Simulation summary

amorphous SiO₂ surface bearing 4.1 OH groups per nm², reaction O-H* + Ru(tmm)(CO)3 → O-Ru(CO)3(tmm·H)* (Ru(tmm)(CO)3 = tricarbonyl(trimethylenemethane)ruthenium) at a full inhibitor layer of (tert-butyl)(dimethylamino)dimethylsilane (bound by SiMe2(tBu)(NMe2) + H* → SiC6H15* + C2H7N; 2.1 per nm²), cell footprint 1.45 nm², gas pressure set to 10 Pa; transition-state theory on rev-vdW-DF2//r2SCAN+rVV10 (remark: not checked against measurements; from a constrained structure, not a true saddle; one patch of a glass that a learned potential made; the slab has a lower form; with estimated vibrations); Arrhenius activation energy of the surface reaction starting from the adsorbed state at 250 °C 1.68 eV; log10 of the rate constant from the adsorbed state in s⁻¹ at 250 °C -4.2; log10 kr (reverse reaction, kr in s⁻¹) at 250 °C 7.1; log10 of the gross forward rate per site in s⁻¹ at 250 °C, not corrected for the reverse reaction -13.1
β-Si₃N₄(0001) with surface group densities of 6.0 nm⁻² (OH) and 6.0 nm⁻² (NH), reaction O-H* + Mo(NtBu)2(NMe2)2 → O-Mo(NtBu)2(NMe2)* + HNMe2 (Mo(NtBu)2(NMe2)2 = bis(tert-butylimido)bis(dimethylamido)molybdenum), cell footprint 1.50 nm², gas pressure set to 10 Pa; transition-state theory on ωB97M-V//r2SCAN+rVV10 (remark: r2SCAN+rVV10 missed its lab check on sticking probabilities; a lower path may exist; the saddle may be that of another motion; the slab has a lower form); Arrhenius activation energy of the surface reaction starting from the adsorbed state at 250 °C 0.14 eV; log10 of the rate constant from the adsorbed state in s⁻¹ at 250 °C 10.4; log10 kr (reverse reaction, kr in s⁻¹) at 250 °C 6.7; log10 of the reaction probability at 250 °C -0.3